Calculated properties

Formula  Symmetry  System  Method  N(E) within ~0.2 eV of E_F [states/eV per atom]  Spin polarization around the Fermi energy [%]  Maximum spin magnetic moment on a single atom [μ_B]
rhombohedral PdNiCu2(11-20)  R-3m, no. 166  6.5 Å film  DFT (PBEsol)  1.043  -34.21  0.445
MnAl2Ge  -  slab cut parallel to the (001) plane, about 8 Å thick (on the ordered crystal's own axes), with Tl for the outermost Al  BEEF-vdW  0.656  -58.42  2.421